Calculations on an O atom (bonded to 2 In and 1 Zn; 3.36 Å from the defect) at an O vacancy (charge 0; the missing O was bonded to 2 In and 2 Zn; nearest metals In at 1.6 Å, Zn at 1.8 Å, In at 2.3 Å, Zn at 2.5 Å and Zn at 3.4 Å) in amorphous oxide with a metal composition of In:Ga:Zn = 2:1:3 with r2SCAN meta-GGA (remark: not checked against measurements; a learned potential made the glass; with the core hole its sign may differ) yield an O 1s XPS binding energy shift (initial-state approximation) referenced to the mean of all O sites in the defect-free film of -0.45 eV and a defect-induced initial-state shift in the O 1s binding energy of the same atom of 0.09 eV.

With r2SCAN meta-GGA, we obtain for the Al-B pair (Al on Ru's site and interstitial B) in Ru in P63/mmc (96-site supercell) (remark: not checked against measurements; the interaction reaches far, so further shells and periodic images may matter; only an order of magnitude, with no vibrational entropy) an equilibrium log₁₀[c_pair/(c1 c2)] in dilute solution at 100 °C (c1 and c2 for unpaired atoms, all concentrations per host atom) of 2.8 and an equilibrium log₁₀[c_pair/(c1 c2)] in dilute solution at 400 °C (c1 and c2 for unpaired atoms, all concentrations per host atom) of 2.1.